DFT results

compound; symmetry; system; functional; remark; calculated band gap Eg [eV]
strontium cadmium tungsten oxide Sr2CdWO6; P2_1/c; -; DD-RSH-CAM with spin-orbit coupling; -; 5.82
cobalt palladium arsenide Co2Pd4As3; Amm2; -; DFT-r2SCAN; -; 0.00
Cs3Co(NO2)6; Fm-3; -; DFT-HSE06; -; 4.57
yttrium hafnium molybdenum oxide Y16Hf15MoO56; R-3m; -; DFT-r2SCAN; -; 0.67
barium tungsten nitride BaWN3; P2_1/c; -; DD-RSH-CAM with spin-orbit coupling; -; 2.43
Zn2Sn2SbP3; C2; -; DFT-HSE06; -; 1.02
bismuth cobalt iron oxide Bi5CoFe4O15; R3c; -; DFT-HSE06; -; 3.21
lutetium titanium oxide Lu2TiO5; Cmcm; start: r²SCAN; GW (G0W0 from r2SCAN); -; 5.32
calcium copper arsenide CaCu6As2; P4/mmm; -; DFT-r2SCAN; -; 0.00
lithium niobium oxide Li8NbO6; P-1; -; DFT-HSE06; -; 1.94
barium yttrium cobalt oxide Ba2YCoO5; P2_1/c; -; DFT-HSE06; -; 3.33
Ho2CuS; Cmcm; -; DFT-HSE06; 4f levels left out; 0.00